Calculated properties

Crystal  Symmetry  Case  expt.  Theory  Remark  Result
(110) Bi2Ni surface  Pa-3, No. 205  t_film = 4.6 Å  -  vdW-DF3-opt1  -  workfunction 4.28 eV
CuRh2W  -  (100)-oriented slab, ~8 Å slab cut parallel to {110} of the tetragonal parent structure, with Ag occupying the outermost Cu sites  -  DFT-HSE06  -  density of states within about 0.2 eV of the Fermi energy 0.703 states/eV per atom
ScRu2P2  I4/mmm  (100) surface, 7.9 Å film  -  DFT (LDA)  -  workfunction 4.77 eV
chalcopyrite CdSiAs2  -  Pd_Si defect, 1 of 8 replaced  -  r2SCAN+rVV10  -  substitution energy E_sub 1.70 eV
PdSe2  -  (11-20) film, about 8 Å thick  -  DFT-HSE06  -  density of states within about 0.2 eV of the Fermi energy 0.345 states/eV per atom
(010) Mg2C3 surface  C2/m, No. 12  t_film = 7.0 Å  -  DFT-HSE06  -  nearest-neighbor distance averaged over all atoms 1.684 Å; film thickness (nucleus to nucleus) 4.837 Å; closest atom–atom distance 1.320 Å
GaCo3Hf3  Cmcm, No. 63  neutral v_Hf defect (6-fold site), 42-atom simulation cell  -  DFT-HSE06  -  density of states within about 0.4 eV of the Fermi energy 0.486 states/eV per atom
(010) Ga4NP2As surface  Cm, No. 8  t_film = 3.7 Å  -  DFT-HSE06  -  computed min. direct gap 3.119 eV
In3SbTe2  C2/c, No. 15  -  -  DFT-r2SCAN  -  density of states within about 0.4 eV of the Fermi energy 0.294 states/eV per atom
CaCrO3  Pnma  (001) surface, 10.5 Å film  -  DFT-PBEsol  not the ground state  specific surface energy 1.11 J/m2
Ga2Pt3Sr  P6/mmm, No. 191  -  -  HSE12+SOC  -  V/N 18.3 Å3/atom
CrMo2NbN4  P3m1, No. 156  F_N defect (next to 6 Mo), 1 of 16 replaced  -  DFT (LDA)  -  density of states within about 0.4 eV of the Fermi energy 0.569 states/eV per atom
Fe2Ir  C2/m  (100) surface, 16.7 Å film  -  DFT-r2SCAN  -  density of states within about 0.2 eV of the Fermi energy 0.699 states/eV per atom; spin polarization near the Fermi level -29.40 %; highest spin moment of any atom 3.185 Bohr magnetons
(10-10) GaZnIr surface  P-62m, No. 189  t_film = 20.5 Å  -  PET-OMAD-S (machine-learned potential)  -  specific surface energy 1.54 J/m2
AlZr2C  R-3m, No. 166  -  -  DFT-HSE06  -  computed band-gap energy 0.00 eV
MoPd2Si3  Pmc21  -  -  DFT-PBEsol  -  compression modulus 195 GPa
Ni2ErGe2  I4/mmm, No. 139  -  -  MGGAC  -  magnetic moment 0.56 μB/atom
(10-10) ZnPd6La2 surface  P-3m1, No. 164  t_film = 9.9 Å  -  rev-vdW-DF2  -  computed band-gap energy 0.00 eV
AlAgSe2  R-3m, No. 166  -  AlAgSe2 (chalcopyrite, I-42d): band gap 2.55 eV  HSE12  -  computed min. direct gap 2.555 eV
(110) InLa3Ge surface  Fmmm, No. 69  t_film = 11.6 Å  -  DFT-HSE06  -  workfunction 3.00 eV
InWO4  P21/c, No. 14  N_O defect (2-fold site), 1 of 16 replaced  -  DFT-r2SCAN  -  cell length a 5.687 Å; b 4.788 Å; lattice constant c 5.694 Å; average bond length at the dopant site (2 nearest neighbors) 1.907 Å; ΔV_atom/V_atom -0.039 %
Ti2GaN  P63/mmc  Au substituting for Ga, 1 in 8  -  DFT-r2SCAN  -  cell length a 3.004 Å; lattice constant c 13.29 Å; average bond length at the dopant site (12 nearest neighbors) 2.904 Å; ΔV_atom/V_atom 0.748 %
(101) Y2Ba3O6 surface  I4/mmm, No. 139  t_film = 4.3 Å  -  vdW-DF3-opt1  -  electron affinity (EA) 1.82 eV
(001) SnCaF6 surface  Fm-3m, No. 225  t_film = 12.7 Å  -  DFT-HSE06  -  nearest-neighbor distance averaged over all atoms 2.001 Å; film thickness (nucleus to nucleus) 12.42 Å; closest atom–atom distance 1.910 Å
TiPtAuCu  I-4m2  neutral Au vacancy, 32-atom cell  -  r2SCAN+SOC  -  density of states within about 0.4 eV of the Fermi energy 0.582 states/eV per atom
Pb4SrS5  Immm, No. 71  -  -  DFT-HSE06  -  density ρ 6.679 g/cm³; nearest-neighbor distance averaged over all atoms 2.987 Å; cell length a 4.230 Å; b 5.976 Å; lattice constant c 21.18 Å; mean S–neighbor distance (6 nearest neighbors) 2.991 Å
Cr3C2  R-3c  -  Cr3C2 (orthorhombic, Pnma): formation enthalpy -21.01 kcal/mol  DFT-HSE06  doubtful: it includes the strain energy of another functional's geometry  heat of formation 0.64 eV per atom
(100) AgLaSrSe3 surface  P21/m, No. 11  t_film = 7.6 Å  -  DFT (LDA)  -  valence band maximum below the vacuum level 4.99 eV
AlAgS2  P3m1, No. 156  Fe_Ag defect, 1 of 9 replaced  -  MS1  -  net spin magnetic moment per cell 3 Bohr magnetons; highest spin moment of any atom 2.733 Bohr magnetons
Ta2BaO6  C2/m, No. 12  Nb_Ta defect, 1 of 12 replaced  -  DFT-PBEsol  doubtful: the cell isn't fully relaxed  substitution energy E_sub 0.53 eV
(010) Cs2NH5 surface  Cm, No. 8  t_film = 6.6 Å  -  DFT-r2SCAN  -  computed band-gap energy 3.01 eV
(001) PbY2Te4 surface  C2/m, No. 12  t_film = 13.6 Å  -  HSE12+SOC  -  valence band maximum below the vacuum level 5.89 eV